DFT results

[r2SCAN on HSE06 geometries] wurtzite gallium(III) nitride (P6_3mc), Ag dopant on a Ga site (AgGa), charge -1, spin 1/2, about C3v symmetry, nucleus: Ga with 4 N at 1.92 to 1.96 Å, 1.92 Å from the atom with the most spin, mean of 3 alike: ⁶⁹Ga quadrupolar coupling constant C_Q = 8.98 MHz, integrated spin magnetization in the atom's Voronoi volume = -0.002 electrons
[PBEsol on HSE06 geometries] beta-Ga2O3 (C2/m), N on O's site next to interstitial Li, charge +1, spin 1/2, on the O site with 3 Ga at a mean 1.87 Å, about C1 symmetry, nucleus: Ga with 4 O at 1.82 to 1.88 Å, 3.41 Å from the atom with the most spin: ⁶⁹Ga quadrupolar coupling constant C_Q = 17.1 MHz, integrated spin magnetization in the atom's Voronoi volume = -0.001 electrons